formula  symmetry  case  functional  remark  ¹³⁹La Fermi contact hyperfine coupling [MHz]  b(¹³⁹La) (A∥ = a_iso + 2b) [MHz]
hexagonal lanthanum oxide  P-3m1, no. 164  defect pair of the H interstitial and a native O interstitial, charge 0, spin 1/2, about Cs symmetry, nucleus: La with 7 O at 2.32 to 2.68 Å, 2.32 Å from the atom with the most spin  r2SCAN on HSE06 geometries  this charge is never the stable one; the isotropic part lacks core polarization  176  21.0